Simulation summary

3-fold supercell of the rhodium Σ = 19 (331) grain boundary (form II) with H occupying interstice 2 and O in place of the tightly packed host atom | r2SCAN (VASP, on a learned potential's structure, cutoff ev: 450, mesh ang: 32, semicore: True) | GB segregation energy E_seg per defect -0.24 eV | grain boundary energy (GBE) 1.27 J/m^2
Mo Σ11(332) with S_i at GB site 2 | r2SCAN (our DFT code, on a learned potential's structure, coarse mesh) | GB segregation energy E_seg per defect -2.39 eV
a Σ5(310) grain boundary in Mo with O for its tight atom | HSE06 (our DFT code, on a learned potential's structure, mesh ang: 24) | GB segregation energy E_seg per defect -2.53 eV
Σ = 3 (112) boundary in tungsten with Si_W at the site of large free volume | r2SCAN (our DFT code, on a learned potential's structure, mesh ang: 24, spin orbit: True) | GB segregation energy E_seg per defect -0.32 eV
B-segregated Σ13(510) tungsten grain boundary (interstitial position 1) | r²SCAN | GB segregation energy E_seg per defect -4.61 eV | excess volume ΔV/A 0.360 Å | specific resistance 1.005 fΩ m²
a Σ19(331) grain boundary in Co with O in hole 1 | r²SCAN | GB segregation energy E_seg per defect -1.52 eV | excess volume ΔV/A 0.444 Å
O-doped Ru (10-14) GB (model 2, interstitial site 2) | PET-MAD (a learned potential, grain ang: 18, relaxed ang: 13) | GB segregation energy E_seg per defect -1.98 eV | excess volume ΔV/A 0.372 Å
a Σ9(114) grain boundary in W, second form, with Cl in hole 2 and Cl for its roomy atom | HSE06 (our DFT code, on a learned potential's structure, coarse mesh) | GB segregation energy E_seg per defect -3.18 eV
Cu Σ7(123) GB co-doped with S (interstitial site 3) and C (tight substitutional site) in a 2× cell | r2SCAN (our DFT code, on a learned potential's structure, mesh ang: 45) | GB segregation energy E_seg per defect -0.66 eV | grain boundary energy (GBE) 0.51 J/m^2
Σ9(114) tungsten grain boundary with silicon in interstice 1 and carbon in interstice 3 | r2SCAN (VASP, on a learned potential's structure, cutoff ev: 450, mesh ang: 32, semicore: True) | GB segregation energy E_seg per defect -1.58 eV | grain boundary energy (GBE) 0.26 J/m^2
Σ13(134) grain boundary in Ir with C at interstitial site 3, F at the roomy substitutional site and N at the tight substitutional site | r²SCAN | GB segregation energy E_seg per defect -0.86 eV | grain boundary energy (GBE) 0.75 J/m^2 | excess volume ΔV/A 1.15 Å | specific resistance 1.170 fΩ m²
Σ13(320) grain boundary in Mo (second structure) with C atoms at interstitial sites 1 and 2 | PET-MAD (a learned potential) | GB segregation energy E_seg per defect -2.16 eV | grain boundary energy (GBE) 0.0300 J/m^2 | excess volume ΔV/A 0.332 Å
a Σ13(134) grain boundary in Ir with N in hole 3 and F for its roomy atom and N for its tight atom | r2SCAN (our DFT code, on a learned potential's structure, mesh ang: 24) | GB segregation energy E_seg per defect -0.8 eV | grain boundary energy (GBE) 0.86 J/m^2
Σ13(320) grain boundary in Mo with vacancies at both the loose site and the tight site | r2SCAN (VASP, on a learned potential's structure, cutoff ev: 450, mesh ang: 32, semicore: True) | GB segregation energy E_seg per defect -1.80 eV | grain boundary energy (GBE) 3.105 J/m^2
Σ3(112) grain boundary in tungsten with carbon segregated to interstitial site 1, in a 2-fold cell | r2SCAN (our DFT code, on a learned potential's structure, coarse mesh) | GB segregation energy E_seg per defect -1.80 eV
(11-21) grain boundary in ruthenium with carbon occupying interstitial position 1 | r2SCAN (our DFT code, on a learned potential's structure, mesh ang: 32) | GB segregation energy E_seg per defect -0.52 eV | grain boundary energy (GBE) 0.63 J/m^2